First-principles data

Calculations on a surface Hf atom (bonded to 3 O and 3 F, and to N of the adsorbate; 2.6 Å below the adsorbate-free surface's top heavy atom) beside intact adsorbed HfCp(NMe2)3 on non-crystalline HfO₂ carrying 6.7 fluorine atoms per nm² of surface (adsorbed at an areal density of 0.84/nm²) with r²SCAN ΔSCF on r²SCAN+rVV10 geometries (remark: its lab check passed, but had no case like this; one small patch, and a learned potential made the glass; the surface is metastable, as it has a lower form; its calibration, in a metal, may not carry over; less sure for a transition metal in a compound) yield a core-level Hf 4f7/2 binding energy (from the vacuum level of the adsorbate-free surface, calibrated to one measured line) of 22.55 eV.